According to DFT (PBEsol), F diffusion in bulk fcc Ir (remark: the same calculation in r2SCAN missed its lab check) has an energy barrier for migration of the pair formed by F on an Ir site and an Ir vacancy of 2.63 eV and an interstitial F migration barrier of 1.30 eV.